Calculated properties

trigonal Al₂BaO₉Sr₂Zr (No. 164), -0.5% equibiaxial strain in (0001) by HSE12+SOC => volume per atom 12.1 Å3/atom
hexagonal AuBa (No. 194) by HSE06 => c13 17.79 GPa, c33 73.57 GPa, c44 13.05 GPa, ν_VRH 0.310, vL (polycrystal) 2.569 km/s, transverse sound velocity vt of the polycrystalline aggregate 1.347 km/s
orthorhombic discandium trisulfide (No. 60) by HSE06 => volume per atom 20.4 Å3/atom
trigonal Be₇CdS₅Se₃ (No. 156), +1.5% equibiaxial strain in (0001) by r2SCAN => theoretical E_gap 2.53 eV
tetragonal PdSi₂Ti₂ (No. 127) by WC => density of states within about 0.2 eV of the Fermi energy 0.530 states/eV per atom
trigonal Bi₂Ge₂S₅ (No. 164) by HISS+SOC => theoretical minimum direct energy gap 0.815 eV
AuSb (P63/mmc) by LDA => density of states within about 0.2 eV of the Fermi energy 0.375 states/eV per atom, Fermi velocity averaged over the Fermi surface 8.740 10⁵ m/s
monoclinic ordered Na₀.₅Li₁.₅SrS₂ (No. 8) by LDA => hole conductivity effective mass (directional harmonic mean) 0.684 m_e